Computed values

a-Al2O3 with OH coverage of 7.2 nm⁻², Al atom (bonded to O and 2 C, and to O of the surface) of intact adsorbed AlMe2(OiPr), θ = 0.90 nm⁻² | r²SCAN+rVV10 (remark: one small patch, and a learned potential made the glass; the surface is metastable, as it has a lower form; a bond of the surface opens) | bond length Al-O 1.89 Å | shortest bond length Al-C 1.96 Å | longest bond length Al-C 1.98 Å | bond length Al-O (to the surface) 1.90 Å | height above the adsorbate-free surface's top heavy atom 0.9 Å